DFT results

- a-SiO2 (F coverage: 4.1 nm⁻²), Mo(CO)6 adsorbed, cell footprint 1.45 nm², gas pressure set to 10 Pa: transition-state theory on HSE06-D3(BJ)//r²SCAN+rVV10 (remark: not checked against measurements; one patch of a glass that a learned potential made; the slab has a lower form) log10(θ) at adsorption-desorption equilibrium for the intact molecule, 250 °C, reactions ignored -6.9
- gas-phase EI fragmentation pathway InClI + e⁻ → InCl + I⁺ + 2e⁻: B2GP-PLYP-D3(BJ)//ωB97X-D3(BJ) (remark: not checked against measurements) thermochemical reaction threshold ΔE(0 K) 11.11 eV
- wurtzite-type Al0.67Sc0.33N with yttrium substituted on 8.33% of the cation sites, (0001) film, +1% biaxial strain, one Al28Sc16Y4N48 SQS: DFT (LDA) (remark: the same calculation in r2SCAN+rVV10 missed its lab check) high-frequency dielectric constant perpendicular to the c axis 5.68, ε∞ parallel to c 5.96
- HfSiO4 (space group I41/amd, tetragonal), Sn replacing Si: DD-RSH-CAM (0/-2) CTL above the VBM 6.71 eV, (0/-2) CTL below the CBM 2.15 eV
- 3C-SiC (space group F-43m), La on Si's site, neutral, 1 unpaired electron, 1e20 defects/cm³: r²SCAN + T-matrix and Boltzmann transport (remark: this method missed its lab check; leaves out scattering by the defect's spin or reorientation) mean phonon-defect scattering rate at 2 THz (force-constant perturbation only) 1.4 ns⁻¹, mean phonon-defect scattering rate at 3 THz (force-constant perturbation only) 14 ns⁻¹, mean phonon-defect scattering rate at 4 THz (force-constant perturbation only) 270 ns⁻¹, mean phonon-defect scattering rate at 6 THz (force-constant perturbation only) 180 ns⁻¹, mean phonon-defect scattering rate at 8 THz (force-constant perturbation only) 140 ns⁻¹, mean phonon-defect scattering rate at 12 THz (force-constant perturbation only) 64 ns⁻¹
- the reaction MoI* + H* → Mo* + HI* on Si-terminated Mo3Si(110): harmonic transition-state theory on rev-vdW-DF2 (remark: this method missed its lab check on barriers; probably too high; no saddle, and the path may rise further) log10 of the forward reaction rate per site in s⁻¹ at unit coverages and 200 °C -5.2, log10 of the forward reaction rate per site in s⁻¹ at unit coverages and 300 °C -1.7, log10 of the forward reaction rate per site in s⁻¹ at unit coverages and 400 °C 0.8, log10 kb (s⁻¹ per site, unit coverages) at 300 °C 12.4
- gas-phase dissociative ionization e⁻ + ZrMeCl2 → ZrMeCl + Cl⁺ + 2 e⁻: r²SCAN-D4//ωB97X-D3(BJ) (remark: not checked against measurements; a ground state's spin is unsure) thermochemical reaction threshold ΔE(0 K) 18.40 eV
- fluorine-on-oxygen substitutional defect in InGaZnO4 (amorphous, low density, 5.24 g/cm³), per-site values, averaged: hybrid DFT (HSE06) (remark: a learned potential made the glass; not checked against measurements) ΔE_rxn of O vacancy filling (½F2 reference, charge 0 → +1, EF = EC, negative when favored) -4.18 eV, ΔE_rxn of O vacancy filling (½F2 reference, charge +2 → +1, EF = EC, negative when favored) -4.62 eV
- AlN, Sr replacing Al, lowest-energy configuration for each charge state: hybrid DFT (HSE06) (remark: not checked against measurements) lowest principal elastic dipole moment at charge 0 (positive sign: defect expands the lattice) 18.4 eV, middle principal value of the elastic dipole tensor Pij at q = 0 (positive = expands the crystal) 21.6 eV, largest principal value of the elastic dipole tensor in charge state 0 (positive for lattice expansion) 24.3 eV
- gaseous SiF3(NHtBu), name: (tert-butylamino)trifluorosilane: B2GP-PLYP-D3(BJ)//ωB97X-D3(BJ) (remark: not checked against measurements; the ion is at best metastable) vertical detachment energy of the anion 1.76 eV
- SiCl/t-MoSi2(112), Si-terminated surface, 1.24 nm² surface supercell: optB88-vdW//rev-vdW-DF2 (remark: not checked against measurements; the surface itself rearranges) Ē_f per adsorbate (θ = 3.2 nm⁻², zero of energy: SiH4(g), HCl(g), H2(g)) -1.28 eV, Ē_f per adsorbate (θ = 8.1 nm⁻², zero of energy: SiH4(g), HCl(g), H2(g)) -1.13 eV
- an isolated pair of neutral H and Si atoms, lowest electronic state found, classical scattering by the repulsive part of the potential, by centre-of-mass energy: scalar-relativistic MP2 (remark: not checked against measurements) momentum-transfer cross section at 100 eV 0.698 Å², momentum-transfer cross section at 300 eV 0.246 Å², momentum-transfer cross section at 1000 eV 0.0682 Å²
- bare (110)-oriented molybdenum surface, ordered monolayer of the sulfonic acid C18H38O3S (R-SO3H → RSO3* + ½ H2, R = octadecyl), areal density 4.09 nm⁻², 2-molecule supercell: r²SCAN+rVV10 on rev-vdW-DF2 geometries (remark: this kind of calculation missed its lab check; such changes were mostly too negative) coating-induced work function change -3.02 eV
- Si, complex of substitutional Se and substitutional Se, overall spin moment 0 μB when the defect charge is +2, 1 μB when it is +1: DD-r²SCAN (remark: such values missed their lab check) free-to-bound emission linewidth at 0 K (electron capture in charge state +2) 0.06 eV, emission FWHM at 0 K for hole capture in charge state +1 0.06 eV
- wurtzite-type Al0.75Sc0.25N with indium substituted on 2.08% of the cation sites, fully relaxed, single Al35Sc12InN48 SQS: DFT (PBEsol) (remark: the same calculation in r2SCAN+rVV10 missed its lab check) kt^2 16.6 %
- clean TiN (100) facet, reaction [C2H5S]* + MoO2Cl2 → Cl* + [C2H5S]MoO2Cl at a full inhibitor layer of ethanethiol (bound by EtSH → C2H5S* + ½ H2; 5.0 per nm²), cell footprint 1.78 nm², gas pressure set to 10 Pa: transition-state theory on optB88-vdW//r²SCAN+rVV10 (remark: not checked against measurements; an upper limit; other bonds change too; with estimated vibrations) log₁₀ of the net reaction rate per surface site (s⁻¹) at 250 °C, side reactions ignored 4.1, log₁₀ of the net reaction rate per surface site (s⁻¹) at 400 °C, side reactions ignored 4.1, log₁₀ of the net reaction rate per surface site (s⁻¹) at 550 °C, side reactions ignored 4.1
- Ru(0001) with an adatom, reaction Ru* + 2 HCl(g) + 2 CO(g) → RuCl2(CO)2(g) + H2(g) at the added Ru atom (originally bonded to 3 Ru), surface unit cell of 1.57 nm²: r²SCAN+rVV10 (remark: not checked against measurements) net reaction energy per atom removed -2.56 eV
- organosilicate glass (SiCOH) with CH2 as a quarter of its bridges (modelled as Si32C16O48H32), reaction Si-O + NH3 → Si-NH2 + H-O of one molecule with one Si-O bond, at one 1.64 Å bond picked as typical, with the attacked Si bonded to 2 O and 2 C, and the leaving O to 2 Si at an angle of 131° to the bond, with the molecule beside it, before it reacts: r²SCAN+rVV10 (remark: the glass is a bond-switching model) internuclear distance r between the attacked silicon and the leaving oxygen 1.64 Å, distance between the attacked Si and the N of the molecule 4.30 Å, N(molecule)–H(transferred) distance 1.02 Å, O(leaving)–H(transferred) distance 4.08 Å
- one CO2 molecule on free-standing monolayer h-BN with a ten-atom hole (two fused rings) whose 8 rim atoms each carry one H, the relaxed defect's two sides differ, and one is called the upper: transition-state theory on HSE06-D3(BJ) on r²SCAN+rVV10 geometries (remark: not checked against measurements; rough, by a factor of ten or more; no tunnelling) common logarithm of the passage rate in s⁻¹ through one opening from gas at 1 bar and 25 °C 2.1, common logarithm of the passage rate in s⁻¹ through one opening from gas at 1 bar and 400 °C 4.3
- the gas-phase dissociative electron attachment e⁻ + CF2=CH → CF2C + H⁻, parent molecule: 2,2-difluorovinyl radical: B2GP-PLYP-D3(BJ)//ωB97X-D3(BJ) (remark: not checked against measurements) thermochemical reaction threshold ΔE(0 K) 3.89 eV
- the gas-phase dissociative ionization e⁻ + AlCl3(OH2) → AlCl2(OH2)⁺ + Cl + 2 e⁻: B2GP-PLYP-D3(BJ)//ωB97X-D3(BJ) (remark: not checked against measurements) thermochemical reaction threshold ΔE(0 K) 11.46 eV
- (2×2) phase of fcc-site O on Ir(111) at 1/4 ML coverage, F atom (bonded to Ir of the surface; F-surface Ir 2.00 Å; one of 2 alike) of reacted NF3 (split into NO (with O from the slab, with no bond to the surface) and 3 × F (on Ir)), at a coverage of 0.98/nm²: PBEsol ΔSCF on r²SCAN+rVV10 geometries (remark: not checked against measurements; other products may be lower) F 1s core-level shift (CLS) from F bound to N in gas-phase NF3 after conversion to the vacuum scale by adding the adsorbate-free surface's work function -6.52 eV
- displacement of 3 H2O from aqueous [Bi(H2O)8]³⁺ by one C2H8N2 to form [Bi(C2H8N2)(H2O)5]³⁺, ligand, in any protonation state: ethylenediamine: ωB97M-V/SMD//B3LYP-D4 with 12 explicit outer waters (remark: this method missed its lab check; the method's mean absolute error on like measurements is 1.8 log units; a structure keeps a stray imaginary mode) log stability constant (log₁₀ K) at 25 °C 10.5, ΔG° of reaction at 25 °C -59.7 kJ/mol
- homogeneous gas-phase protolytic reaction between HfCl4 and H2O2 producing Hf(OOH)Cl3 and HCl: PBE0-D3(BJ)//ωB97X-D3(BJ) (remark: the same calculation in ωB97M-V missed its lab check on transition metals' reaction enthalpies) reaction enthalpy ΔHr (298 K) 7.4 kJ/mol
- gas-phase reaction SiH3(SiMe3) → SiH2 + SiHMe3: transition-state theory on ωB97M-V (remark: not checked against measurements; the saddle lies below the separated products) log10 of the high-pressure-limit rate constant in s⁻¹ at 200 °C -5.9, log10 of the high-pressure-limit rate constant in s⁻¹ at 300 °C -1.8, log10 of the high-pressure-limit rate constant in s⁻¹ at 400 °C 1.0
- In-Ga-O in the amorphous phase (In:Ga at. ratio 1:1), O atom (bonded to 2 In and 1 Ga; 3.74 Å from the defect) at an O vacancy (charge +2; the missing O was bonded to 1 In and 2 Ga; nearest metals Ga at 1.7 Å, Ga at 1.8 Å, In at 2.1 Å, Ga at 3.0 Å and Ga at 3.2 Å): HSE06 on r²SCAN geometries (remark: such values missed their lab check; a learned potential made the glass) electric quadrupole coupling constant C_Q of the O-17 nucleus 3.90 MHz
- single-atom Nb on a suspended graphene sheet with a 4O-substituted divacancy rim: rev-vdW-DF2 on r²SCAN+rVV10 geometries (remark: not checked against measurements; leaving the opening costs more; a lower state that displaces an atom of the sheet isn't counted) activation energy for penetration of the sheet from its lowest-energy site 1.28 eV
- Sn segregant at the Al-terminated Rh(111)/α-Al2O3(0001) coincidence interface, Γ = 1/0.75 atoms/nm², 3:1 interface supercell, twisted by 30°, Al2O3 lattice strained -2.2% and -2.2%: RPBE (remark: not checked against measurements; an idealized interface, with no sites tried inside the Al2O3; the cell's two interfaces act on each other across the thin layer; a lower structure may exist; a lower, rearranged form isn't counted) min E_seg vs. substitutional solute in bulk Rh (E_seg < 0: segregation favored) -0.21 eV
- bare W(110), reaction ZrCp(NMe2)3 → C11H22N3Zr* + H* (by C-H scission; ZrCp(NMe2)3 = (cyclopentadienyl)tris(dimethylamido)zirconium) at a full inhibitor layer of aniline (bound by aniline → C6H6N* + ½ H2; 2.0 per nm²), less one molecule per cell,, 1.48 nm² cell, gas at 10 Pa: transition-state theory on optB88-vdW//r²SCAN+rVV10 (remark: not checked against measurements; assumes that the H is carried off; with estimated vibrations) log₁₀ of the net reaction rate per surface site (s⁻¹) at 150 °C, side reactions ignored 4.2, log₁₀ of the net reaction rate per surface site (s⁻¹) at 250 °C, side reactions ignored 3.5, log₁₀ of the net reaction rate per surface site (s⁻¹) at 350 °C, side reactions ignored 2.0
- Ta3AlC2 (space group P63/mmc), r2SCAN structure: LAK ⟨vF⟩ 5.02 ×10⁵ m/s
- the reaction RuO3* → RuO2* + O* on Al-terminated RuAl(100): rev-vdW-DF2 (remark: this method puts whole depositions too far uphill) reaction energy at infinite separation of the adsorbed species -0.87 eV
- adsorbed SiH2 on Rh(111): RPBE//rev-vdW-DF2 (remark: the same calculation in rev-vdW-DF2 missed its lab check; a bond is so stretched that an adsorbate may be little more than its pieces; some starts fell apart, so it may be short-lived) reaction energy of formation from gaseous SiH4 and gaseous H2 -1.16 eV